Calculations on the elementary step CCHCHCHCH(C)O* + * → CHCHCHC* + CCHO* on Ru(10-11) with optB88-vdW//rev-vdW-DF2 (remark: the same calculation in rev-vdW-DF2 missed its lab check) yield an activation energy (E_a) relative to the adsorbed reactant state of 0.43 eV. With r²SCAN+rVV10//rev-vdW-DF2, we obtain for the reaction BH2Cl* → BHCl* + H* on Mo(321) (remark: the same calculation in rev-vdW-DF2 missed its lab check; further bonds break past the saddle) an activation energy (E_a) relative to the adsorbed reactant state of 0.21 eV and a transition-state energy relative to the gas-phase reactant of -2.76 eV. With RPBE//rev-vdW-DF2, we obtain for the reaction Al(C2H5)2F* → Al(C2H5)F* + C2H5* on Al/Ir-terminated IrAl(110) an activation energy (E_a) relative to the adsorbed reactant state of 0.10 eV and a transition-state energy relative to the gas-phase reactant of -0.87 eV. Calculations on the reaction CH2CHC* → CHCHC* + H* on Rh(111) with r²SCAN+rVV10//rev-vdW-DF2 (remark: the same calculation in rev-vdW-DF2 missed its lab check; the slab's lower magnetic state isn't used) yield an activation energy (E_a) relative to the adsorbed reactant state of 0.49 eV. With rev-vdW-DF2, we obtain for CH2OH(a) → CHOH(a) + H(a) on the W(110) facet (remark: this method missed its lab check) an activation energy (E_a) relative to the adsorbed reactant state of 0.50 eV. Calculations on the formation of 2 nitrogen adatoms from adsorbed N2 on silicon-terminated tetragonal MoSi2(112) with RPBE//rev-vdW-DF2 (remark: the surface itself rearranges) yield an activation energy (E_a) relative to the adsorbed reactant state of 1.63 eV and a transition-state energy relative to the gas-phase reactant of 1.69 eV. Calculations on H loss from adsorbed CH2OH to give HCHO* and H* on β-Mo2N(001) with Mo/N termination with RPBE//rev-vdW-DF2 (remark: the program warned about an electronic state) yield an activation energy (E_a) relative to the adsorbed reactant state of 0.73 eV. Calculations on the reaction Ni(iPr-amd)2* → Ni(CH3CH(CH2)NC(CH3)NCH(CH3)CH3)(iPr-amd)* + H* on Al/Ni-terminated NiAl(110) precovered with 7.3 CH3 per nm² (1.64 nm² cell, iPr-amd: N,N'-diisopropylacetamidinate) with optB88-vdW//rev-vdW-DF2 (remark: the same calculation in rev-vdW-DF2 missed its lab check on clean surfaces' barriers) yield an activation energy (E_a) relative to the adsorbed reactant state of 1.90 eV and a transition-state energy relative to the gas-phase reactant of 0.46 eV. With optB88-vdW//rev-vdW-DF2, we obtain for the reaction Al(Me-amd)(C2H5)* → Al(Me-amd)* + C2H5* on Al/Co-terminated CoAl(110) (Me-amd: N,N'-dimethylacetamidinate) (remark: the same calculation in rev-vdW-DF2 missed its lab check) an activation energy (E_a) relative to the adsorbed reactant state of 0.33 eV. Calculations on the reaction TiCpCl2* → TiCpCl* + Cl* on Si-terminated C49-TiSi2(021) (axes a < c < b) with RPBE//rev-vdW-DF2 (remark: the surface itself rearranges; a much lower path may exist) yield an activation energy (E_a) relative to the adsorbed reactant state of 0.61 eV. Calculations on AlH* + * → Al* + H* on Cu(111), with * a surface site with rev-vdW-DF2 (remark: this method missed its lab check) yield an activation energy (E_a) relative to the adsorbed reactant state of 0.55 eV. Calculations on the decomposition step of surface-bound cyclic C(CH3)CH2CH2CH2CH to cyclic C(CH3)CH2CH2CHCH plus adsorbed H on Ir(211) with r²SCAN+rVV10//rev-vdW-DF2 (remark: the same calculation in rev-vdW-DF2 missed its lab check) yield an activation energy (E_a) relative to the adsorbed reactant state of 0.26 eV and a transition-state energy relative to the gas-phase reactant of -2.39 eV. With rev-vdW-DF2, we obtain for the reaction Mo((CH3)3CN)2(N(CH3)2)* → Mo((CH3)3CN)(N(CH3)2)* + (CH3)3CN* on Si-terminated Mo3Si(110) (remark: this method missed its lab check) an activation energy (E_a) relative to the adsorbed reactant state of 0.81 eV. With RPBE//rev-vdW-DF2, we obtain for the reaction CH3N* → CH3* + N* on Al/Sc-terminated Al3Sc(111) an activation energy (E_a) relative to the adsorbed reactant state of 1.90 eV. Calculations on the reaction BC* → B* + C* on Ru/Si-terminated CsCl-type RuSi(110) with optB88-vdW//rev-vdW-DF2 (remark: the same calculation in rev-vdW-DF2 missed its lab check; the surface itself rearranges) yield an activation energy (E_a) relative to the adsorbed reactant state of 1.36 eV. Calculations on Ta(C2H5)Br4* → Ta(C2H4)Br4* + H* on the Al-terminated Al3Ta(110) surface with RPBE//rev-vdW-DF2 (remark: the barrier may be too low, as DFT didn't follow the whole path) yield an activation energy (E_a) relative to the adsorbed reactant state of 0.73 eV.